With MVS, we obtain for In2PSb (Pmc21) a harmonic average of the effective mass of holes over crystal directions of 0.245 mₑ.

Calculations on Pb4SiGe3 (R3m, #160) with DFT-HSE06 yield a formation energy per atom of 0.35 eV per atom.

Calculations on K2SnHfTeSe3 (Pm, #6) with mBEEF yield a harmonic average of the effective mass of holes over crystal directions of 0.321 mₑ and a ΔE_mix vs. P2/m K2SnHfSe4 and P2/m K2SnHfTe4 of 8.257 meV atom⁻¹.

Calculations on ilmenite magnesium titanate (uniaxially strained by -3.6% along [1-100]) with AM05 yield an energy difference ΔE with respect to the unstrained lattice of 10.82 meV atom⁻¹ and a uniaxial stress (tension positive) of -9.335 GPa.

Calculations on Ga4C3 (R-3m, #166) (ε_biax = +1.6% in the (0001) plane, all other strains zero) with GW (G0W0 from r²SCAN) yield a calculated minimum vertical band gap of 1.843 eV.

Calculations on La2Zn2AlGa (Cm, #8) with HSE12s yield a mean density of states in a window of roughly ±0.4 eV centred on EF of 0.476 states/eV per atom.

With HISS+SOC, we obtain for MgZn3S4 (P-43m, #215) an atomic volume of 20.3 Å³/atom.

With DFT-PBEsol, we obtain for Cd2Al2SiGeN6 (P1) a static k value of 10.8.